First-principles data

ordered Sr1.5Ca0.5Zn(110) (P4/mmm), film 8.2 angstroms in thickness
functional: HSE12s
calculated band gap: 0.00 eV